Task: estimate the DFT-HSE06 result for a Mo_In-Al_In pair in bixbyite diindium trioxide (charge +1, spin 1, on the In site with 6 O at a mean 2.18 Å and the In site with 6 O at a mean 2.19 Å, about C1 symmetry, nucleus: In with 6 O at 2.13 to 2.28 Å, 3.31 Å from the atom with the most spin) (remark: the isotropic part lacks core polarization).
Answer: smallest-magnitude principal value of the ¹¹⁵In hyperfine tensor 86.3 MHz, ¹¹⁵In A-tensor principal component (middle in magnitude) 86.6 MHz and largest-magnitude principal component of the indium-115 hyperfine interaction 89.8 MHz